Calculated properties

amorphous 73ZnO–27SiO2 (mol%) was studied in r2SCAN+rVV10 (remark: a learned potential made the glass; this method failed its lab check; its conductivities tend to be low), where its thermal conductivity at 300 K from Allen-Feldman theory equals 0.670 W/m-K and its D_th at 300 K equals 0.277 mm²/s.